tetragonal Nb<sub>3</sub>W<sub>2</sub>Mo in P4mm, neutral Mo-on-Nb antisite (Mo<sub>Nb</sub>) (next to 4 Mo and 4 W), supercell of 24 atoms by r2SCAN → density of states within about 0.4 eV of the Fermi level 0.618 states/eV per atom
trigonal GaAlPAs(11-20) surface in P3m1, film thickness 7.8 Å by TASK → electron affinity 3.40 eV
triclinic BaRh<sub>2</sub>F<sub>12</sub> in P-1 by LDA → magnetic moment 0.27 μB per atom
orthorhombic Ba<sub>6</sub>Au<sub>3</sub>SbAs<sub>2</sub> in Immm by HSE06 → elastic Debye temperature 179.0 K
cubic perovskite BaZrO<sub>3</sub>, substitutional Sc impurity at the Ba site (Sc<sub>Ba</sub>), 1 of 8 replaced by PBEsol (remark: doubtful: the result may have an error that comes from the set-up or the analysis) → mean distance from the doped site to its 12 nearest neighbours 2.859 Å
orthorhombic Mg<sub>2</sub>Pd<sub>5</sub>Al(100) surface in Pbam, film thickness 8.1 Å by HISS → density of states within about 0.2 eV of the Fermi level 0.269 states/eV per atom
monoclinic HfPd<sub>5</sub>Cu<sub>2</sub> in C2/m, neutral Pd-site vacancy (V<sub>Pd</sub>) (next to 4 Cu, 2 Hf and 6 Pd), supercell of 32 atoms by optB88-vdW → density of states within about 0.4 eV of the Fermi level 0.294 states/eV per atom
hexagonal TiCu<sub>2</sub>Al(10-10) surface in P6<sub>3</sub>/mmc, film thickness 3.5 Å by LDA (remark: doubtful: it includes the strain energy of another functional's geometry) → surface energy 2.52 J/m²
Sc2BiTe in R3m, neutral Te vacancy, 28-atom cell by r2SCAN → mean outward shift of the defect site's first shell of neighbours 0.141 Å, largest shift of a host atom 0.387 Å
monoclinic Ni<sub>4</sub>ZnAl(100) surface in C2/m, film thickness 15.3 Å by HSE06 → work function 4.18 eV
hexagonal KVSe<sub>2</sub>(11-20) surface in P6<sub>3</sub>/mmc, film thickness 5.2 Å by PBEsol (remark: doubtful: the cells may differ in a second way, such as a distortion that only some of them made, so their differences needn't come from the stated change) → ionization energy 3.69 eV
Mn in P63/mmc, (0001) surface, 15.9 Å film by HSE06 → work function 5.24 eV; vs lab value: Mn (α, I-43m): work function = 3.83 eV
orthorhombic Cd<sub>2</sub>HgTe<sub>3</sub>(010) surface in Pmn2<sub>1</sub>, film thickness 13.8 Å by LDA → theoretical smallest direct gap 1.034 eV
trigonal Mg<sub>3</sub>Cu<sub>8</sub>In in P3m1, substitutional Ca impurity at the Mg site (Ca<sub>Mg</sub>) (next to 12 Cu, 1 In and 3 Mg), 1 of 9 replaced by PET-OMat-S (machine-learned potential) → substitution energy -0.07 eV
monoclinic Sc<sub>2</sub>Pd<sub>5</sub>Au<sub>5</sub> in C2/m by PBEsol → density of states within about 0.4 eV of the Fermi level 0.320 states/eV per atom
monoclinic MoAs<sub>2</sub> in C2/m, substitutional Se impurity at the Mo site (Se<sub>Mo</sub>), 1 of 12 replaced by r2SCAN → density of states within about 0.4 eV of the Fermi level 0.383 states/eV per atom
monoclinic TaNb<sub>4</sub>Se<sub>2</sub>S<sub>2</sub>(001) surface in C2/m, film thickness 20.8 Å by PBEsol → work function 4.11 eV
monoclinic BaCaCoN<sub>2</sub> in C2/m, substitutional S impurity at the N site (S<sub>N</sub>) (5-fold site), 8.33% S substitution by HSE03 → net spin moment of the cell 11 μB, largest spin moment on one atom 1.795 μB
tetragonal Fe<sub>5</sub>Co<sub>4</sub>(110) surface in I4/mmm, film thickness 17.8 Å by r2SCAN → magnetic moment 2.40 μB per atom
ScBiS2, (010) film, about 7 Å thick ({11-20} on the underlying hexagonal axes), with Y for the outermost Sc by PBEsol → mean distance to the nearest neighbour 2.592 Å, height between the outermost atoms 5.749 Å, distance from a replaced site to the nearest atom of the rest of the film 2.557 Å
In2Sn2BiSb in P-4m2 by HSEsol (remark: doubtful) → density of states within about 0.4 eV of the Fermi level 0.232 states/eV per atom
triclinic Cu<sub>4</sub>Zn<sub>2</sub>Sn<sub>2</sub>SeS<sub>7</sub> in P1, small pair separation by MACE-MPA-0 (machine-learned potential) → interaction energy of the pair (negative for attraction) -0.009 eV
Pt3Se4Te2 in R3 by rev-vdW-DF2 → density of states within about 0.4 eV of the Fermi level 0.363 states/eV per atom
monoclinic Ba<sub>2</sub>Ca<sub>7</sub>Se<sub>3</sub>Te<sub>6</sub> in Cm by r²SCAN+D4 (remark: doubtful) → electron effective mass 0.38 electron masses